| crystal | case | theory | remark | maximum total electron-impact ionization cross section [Å²] | electron energy at the peak of the ionisation cross section [eV] |
|---|---|---|---|---|---|
| gaseous Si(NEtMe)(OMe)3 | name: (ethylmethylamino)trimethoxysilane | binary-encounter-Bethe (BEB) theory on Hartree-Fock orbitals with an ωB97M-V threshold | not checked against measurements | 25.0 | 82 |
| gaseous Y(OMe)2 | name: dimethoxoyttrium | binary-encounter-Bethe (BEB) theory on Hartree-Fock orbitals with an ωB97M-V threshold | not checked against measurements; Hartree-Fock's electronic state may differ from DFT's | 13.6 | 74 |